Simulation summary

| Compound | Space group | Theory | Remark | top zone-centre optical mode [cm-1] |
|---|---|---|---|---|
| orthorhombic Ba$_3$SrSn$_4$O$_{12}$ | Pmmm | DFT-r2SCAN | without LO-TO splitting | 764 |
| β-MoB | Cmcm | DFT-r2SCAN | without LO-TO splitting | 695 |
| monoclinic CaAuO$_2$ | C2/m | DFT-r2SCAN | without LO-TO splitting | 585 |
| monoclinic Ni$_2$PtF$_8$ | C2/m | r2SCAN+U | without LO-TO splitting | 620 |
| scheelite-type BiAsO$_4$ | - | DFT-r2SCAN | without LO-TO splitting | 808 |
| tetragonal Rb$_2$NaHoF$_6$ | I4/m | DFT-r2SCAN | without LO-TO splitting | 506 |
| hexagonal K$_3$Mo$_2$Cl$_9$ | P6$_3$/m | r2SCAN+U+rVV10 | without LO-TO splitting | 349 |
| monoclinic CrSn(SO$_4$)$_2$ | C2/m | r2SCAN+U | has imaginary modes; without LO-TO splitting | 1274 |